DFT results

With PBE0-D3(BJ), we obtain for gaseous SiH3(iBu) a molecular dipole moment of 0.92 D, an E_HOMO of -8.42 eV, a computed H-L gap of 8.23 eV, a zero-point energy (ZPE) of 384.4 kJ mol⁻¹, a S°_298 of 359 J/(mol K) and a strongest IR band position (harmonic) of 2206 cm⁻¹.
With rev-vdW-DF2, we obtain for the reaction Rh(EtCp)* → Rh(cyclo[C(CHCH3)CHCHCHCH])* + H* on Rh(211) (remark: this method puts whole depositions too far uphill) a ΔE_rxn (species adsorbed separately) of -0.35 eV.
With r²SCAN-D4/SMD//B3LYP-D4, we obtain for the Si–N bond-breaking reaction between H3PO4 and Si(NH2)F2-NH2 (silicon nitride in the cluster approximation) under aqueous conditions (3 added explicit waters, c(etchant) = 1 mol/L, along the associative path) (remark: this method missed its lab check) a G_rel of the 4th intermediate (adduct, 25 °C, separated reactants as reference) of -64.2 kJ mol⁻¹, a Gibbs energy change from the isolated reactants to the fourth transition state (silicon–oxygen bond formation) at 25 °C of -45.5 kJ mol⁻¹, a G(fifth intermediate, adduct) − G(separated reactants) at 25 °C of -87.9 kJ mol⁻¹, a Gibbs free energy change ΔG from the free reactants to the 6th intermediate (adduct) at 25 °C of -102.1 kJ mol⁻¹, a G(TS6, Si-N breaking) − G(separated reactants) at 25 °C of -45.6 kJ mol⁻¹ and a ΔGPC relative to isolated reactants (T = 25 °C) of -112.5 kJ mol⁻¹.
With PBE0-D3(BJ)//ωB97X-D3(BJ), we obtain for the fragmentation of gaseous (SiCl3)2O into SiCl3O and SiCl3⁻ upon electron capture (parent molecule: hexachlorodisiloxane) (remark: not checked against measurements) an Eth (thermochemical, 0 K) of 2.84 eV.
With PBEsol on rescaled r²SCAN geometries, we obtain for CoSi (cobalt monosilicide) (P213) (remark: not checked against measurements) a bulk Sharvin conductance per unit area in the [110] direction at 300 K of 0.0761 ×10¹⁵ S/m².
Calculations on Al3Ir (P63/mmc) with TASK (remark: not checked against measurements; the lattice has imaginary phonons at 295 K in one or more functionals) yield a G/A (ballistic) across (0001) of 0.259 ×10¹⁵ S/m², a G/A (ballistic) across (10-10) of 0.202 ×10¹⁵ S/m², a G/A (ballistic) across (11-20) of 0.205 ×10¹⁵ S/m², a G/A (ballistic) across (10-11) of 0.213 ×10¹⁵ S/m² and an average Sharvin conductance per unit area over all plane orientations of 0.221 ×10¹⁵ S/m².
Calculations on Ru on the Cu site (RuCu) in CuAl (C2/m) (Cu site with multiplicity 2 and Wyckoff letter a, axes chosen so that β = 125°) with DFT (PBEsol) (remark: not checked against measurements) yield a relative formation energy of Ru (most stable site = 0) under extreme Cu-rich conditions, at which a native defect forms at no energy cost of 0.42 eV, a relative formation energy of Ru (most stable site = 0) under extreme Al-rich conditions, at which a native defect forms at no energy cost of 0.42 eV and a formation energy above that of the most favorable Ru site, for chemical potentials at the middle of their allowed range of 0.42 eV.
Calculations on the gas-phase reaction SnH3(NHtBu) → SnH3(NH2) + Me2C=CH2 with ωB97M(2)//PBE0-D3(BJ) (remark: not checked against measurements) yield a ΔrH(298 K) of 65.7 kJ mol⁻¹.
Calculations on an N atom (in C11H24HfN3; bonded to H, 2 C and Hf; donating an H bond to O) of reacted HfCp(NMe2)3 (turned into C11H24HfN3 (with H from the slab, on O)) on hydroxylated (-111) surface of monoclinic ZrO2 with 4.5 bridging OH groups per nm² (areal coverage of 0.75 per square nanometer) with PBEsol ΔSCF on r²SCAN+rVV10 geometries (remark: not checked against measurements; other products may be lower) yield a N 1s binding energy shift vs. N bound to 2 C and Hf in HfCp(NMe2)3 vapor of 0.85 eV.
Calculations on reacted Zr(NMe2)4 (turned into C8H26N4Zr (with H2 from the slab, on O)) on hydroxylated α-cristobalite SiO2(101) (single silanols, 4.9 OH/nm²) (areal coverage of 0.61 per square nanometer) with r²SCAN on r²SCAN+rVV10 geometries (remark: other products may be lower) yield a change in the vacuum energy level from the adsorbate-free to the adsorbate-covered surface of -1.04 eV.
With HSE06 hybrid DFT, we obtain for a vacancy of O in Si2N2O (Cmc21) (net spin 0 μB at charge +2 and 1 μB at charge +1) (remark: one charge is never the lowest (negative U)) a transition level ε(2+/1+) measured from the VBM of 1.67 eV and a transition level ε(2+/1+) measured down from the CBM of 4.92 eV.
With ωB97M(2)//PBE0-D3(BJ), we obtain for the gas-phase reaction SbH2(OEt) → SbH + EtOH (remark: not checked against measurements; the products need a change of spin) a single-step barrier height in enthalpy at 298 K of 195.3 kJ mol⁻¹.
With r²SCAN + Landauer transport, we obtain for the fcc Cu(111) / Ir2Si-terminated MnP-type IrSi(101) junction (stack given from the bottom upwards, 10:2 matched surface cells, coherency strain up to 2.2%, azimuthal misorientation 7° between successive crystals' close-packed rows) (remark: this method missed its lab check on sharp joins of pure metals; an idealized interface) an ASR (area-specific resistance) of 3.62 fΩ m², a mean electron reflectivity seen from the lower Cu of 84.1 %, a mean R for electrons entering the interface from the upper IrSi of 44.0 % and a G/A (Landauer) of 0.1772 ×10¹⁵ S/m².
Calculations on an isolated pair of neutral Rh and Ir atoms (lowest electronic state found, relative to the separate atoms) with scalar-relativistic r²SCAN (remark: not checked against measurements) yield an E_int at R = 0.9 Å of 408.2 eV and an E_int at R = 1 Å of 244.2 eV.
Calculations on an isolated neutral Te–Hf atom pair (lowest state found, classical two-body scattering using the repulsive portion of V(R), COM collision energy) with scalar-relativistic PBE0 (remark: not checked against measurements) yield a momentum-transfer cross section at 100 eV of 5.73 Å², a momentum-transfer cross section at 300 eV of 3.66 Å², a momentum-transfer cross section at 1000 eV of 2.07 Å² and a momentum-transfer cross section at 3000 eV of 1.16 Å².
With r2SCAN meta-GGA, we obtain for phosphorus-doped germanium (Fd-3m) with a substitutional dopant concentration of 3.4×10²⁰ cm⁻³ (0.781 at.%) (neutral dopants in a periodic supercell, undoped r2SCAN lattice parameters, without SOC, CBM taken at L) (remark: the same calculation in HSE06 missed its lab check; the sampled k-points may miss some valleys) a m*e,opt of 0.148 mₑ and a bare plasma energy of 1.78 eV.